{"compound": "C", "space_group": "Fd-3m", "system": "Mo on C's site, neutral, 2 unpaired electrons", "method": "r2SCAN", "displacement of Mo from the lattice site [Å]": 0.00}